Simulation summary

With r2SCAN+U, we obtain for beta-LaSc3(BO3)4 in R32 a bulk modulus of 160 GPa.

Calculations on SmNi2Ge2 in I4/mmm with r²SCAN yield a bulk modulus of 126 GPa.

Calculations on HfGeTe4 in Cmc21 with r2SCAN+D4 yield a bulk modulus of 26 GPa.

Calculations on CrNi9Ge2 in P4/mmm with r²SCAN yield a bulk modulus of 210 GPa.

With PBEsol, we obtain for LaPd5 in P6/mmm a bulk modulus of 150 GPa.

Calculations on W5Al in Cmmm with r²SCAN yield a bulk modulus of 272 GPa.

Calculations on Ba3Ti2O7 in Fmm2 with r²SCAN yield a bulk modulus of 101 GPa.

With r2SCAN+U, we obtain for NiIn2GeO6 in P21/c a bulk modulus of 193 GPa.